Calculated properties

Calculations on the step CH$_{3}$CH$_{2}$OH* → CH$_{3}$CHOH* + H* on DMBD-precovered Ru(0001) (1.3 DMBD/nm²) (1.59 nm² cell, dmbd: 2,3-dimethylbutadiene) with RPBE//rev-vdW-DF2 (remark: not checked against measurements) yield a reaction energy with each species adsorbed separately of 0.25 eV.

With RPBE//rev-vdW-DF2, we obtain for the reaction Mo((CH3)3CN)2(CH3NCH2)(N(CH3)2)* → Mo((CH3)3CN)2(N(CH3)2)* + CH3NCH2* on Si-terminated Mo5Si3(110) (remark: this method puts whole depositions too far uphill) a reaction energy with each species adsorbed separately of -1.84 eV.

With r2SCAN+rVV10//rev-vdW-DF2, we obtain for the surface reaction Pt(CH$_{3}$)$_{2}$(CO)$_{2}$(ads) + H(ads) → Pt(CH$_{3}$)(CO)$_{2}$(ads) + CH$_{4}$(ads) on Pt(111) (remark: this method puts whole depositions too far uphill; a ligand is bound by another atom than usual) a reaction energy with each species adsorbed separately of -0.14 eV.

With optB88-vdW//rev-vdW-DF2, we obtain for bond scission SiH$_{2}$Cl$_{2}$* → SiH$_{2}$Cl* + Cl* on Ru/Si-terminated CsCl-structure RuSi(110) bearing 2.1 coadsorbed trimethylenemethane per nm² (0.97 nm² cell, tmm: trimethylenemethane) (remark: not checked against measurements; the surface itself rearranges; the layer rearranges into a higher form than its reference, and a lower one may exist; an adsorbed state may be short-lived; it may split as it lands) a reaction energy with each species adsorbed separately of -0.48 eV.

Calculations on CH$_{2}$NH$_{2}$* → CH$_{2}$* + NH$_{2}$* on aluminum-terminated D0₂₃-phase ZrAl$_{3}$(110) with optB88-vdW//rev-vdW-DF2 (remark: not checked against measurements) yield a reaction energy with each species adsorbed separately of -1.27 eV.

Calculations on the reaction Zr(CH3)2Cp2* + H* → Zr(CH3)Cp2* + CH4* on Si-terminated ZrSi2(021) (axes c < a < b) with rev-vdW-DF2 (remark: this method puts whole depositions too far uphill) yield a reaction energy with each species adsorbed separately of -0.44 eV.

Calculations on HCOOH* → COOH* + H* on Mo(110) already carrying 1.7 × 10¹⁴ C$_{6}$H$_{6}$/cm² (1.75 nm² cell) with optB88-vdW//rev-vdW-DF2 (remark: not checked against measurements) yield a reaction energy with each species adsorbed separately of -0.44 eV.

Calculations on cyclo[C(CH$_{3}$)CH$_{2}$CH$_{2}$CH$_{2}$CH]_ads → cyclo[C(CH$_{3}$)CH$_{2}$CH$_{2}$CHCH]_ads + H_ads at the iridium (100) surface with RPBE//rev-vdW-DF2 (remark: not checked against measurements) yield a reaction energy with each species adsorbed separately of -0.32 eV.

Calculations on splitting of Si$_{3}$H$_{8}$* into SiH$_{3}$SiH$_{2}$* + SiH$_{3}$* on the mixed silicon/titanium-terminated Ti$_{5}$Si$_{3}$(0001) surface with optB88-vdW//rev-vdW-DF2 (remark: not checked against measurements; the program warned about an electronic state) yield a reaction energy with each species adsorbed separately of -2.00 eV.

With r2SCAN+rVV10//rev-vdW-DF2, we obtain for the reaction AlH2Cl* → AlH2* + Cl* on Al/Ru-terminated RuAl(110) (remark: this method puts whole depositions too far uphill; the slab's lower magnetic state isn't used) a reaction energy with each species adsorbed separately of 0.89 eV.

With RPBE//rev-vdW-DF2, we obtain for the reaction Ta(Cp)* + H* → Ta* + CpH* on N-terminated ε-TaN(10-11) (remark: this method puts whole depositions too far uphill) a reaction energy with each species adsorbed separately of 2.41 eV.

Calculations on the reaction Hf(N(CH3)2)3(NH3)* → Hf(N(CH3)2)2(NH3)* + N(CH3)2* on Hf/N-terminated HfN(100) with optB88-vdW//rev-vdW-DF2 (remark: this method puts whole depositions too far uphill) yield a reaction energy with each species adsorbed separately of -0.44 eV.

With rev-vdW-DF2//r2SCAN+rVV10, we obtain for the reaction CH3* → CH2* + H* (decomposition of an adsorbed fragment; the group's H moves to a surface Si atom that is bonded to its site) at the two atoms of one dimer (Si-CH3 and bare Si) on otherwise H-covered 3C-SiC(001)-2×1 (1.52 nm² cell) (remark: not checked against measurements) a reaction energy ΔE of 0.63 eV.

Calculations on the reaction O-H* + ZrCp(NMe2)3 → O-Zr(C5H5)(NMe2)2* + HNMe2 (first ligand exchange) on chlorinated α-Al$_{2}$O$_{3}$(0001) with surface densities of 5.1 nm⁻² terminal Cl and 5.1 nm⁻² bridging OH (1.37 nm² cell) with rev-vdW-DF2//r2SCAN+rVV10 (remark: not checked against measurements) yield a reaction energy excluding product desorption (separated reactants to adsorbed products) of 1.43 eV.

Calculations on SiH$_{3}$Cl* dissociating to SiH$_{3}$* + Cl* on Co/Si-terminated CoSi(100) at 2.6 acac/nm² (1.56 nm² cell, acac: acetylacetonate) with rev-vdW-DF2 (remark: not checked against measurements) yield a reaction energy with each species adsorbed separately of -0.14 eV.

With r2SCAN+rVV10, we obtain for the reaction Ti-O + CH3OH → Ti-OCH3 + H-O of one molecule with one Ti-O bond in a-TiO$_{2}$ (at one 2.08 Å bond picked for a low transition state, with the attacked Ti bonded to 5 O, and the leaving O to 2 Ti at an angle of 143° to the bond) (remark: this method missed its lab check on reaction energies; a learned potential made the glass; other bonds change too; the search is unsure in glasses with a metal; the attacked bond doesn't fully break) a reaction energy relative to the gas-phase molecule and the pristine glass (negative = exothermic) of -0.21 eV.